Computed values

low-cristobalite SiO₂(101) carrying 4.9 single (Q³) SiOH groups per 100 Å², reaction O-W(NtBu)2(NMe2)* → O-WH(NtBu)2* + MeN=CH2 (β-hydride elimination; following O-H* + W(NtBu)2(NMe2)2 → O-W(NtBu)2(NMe2)* + HNMe2; the grafted W is bonded to one O of the surface), lateral cell size 1.63 nm²; rev-vdW-DF2//r2SCAN+rVV10 (remark: not checked against measurements); activation barrier: 2.24 eV; reverse barrier (from the adsorbed products): 0.63 eV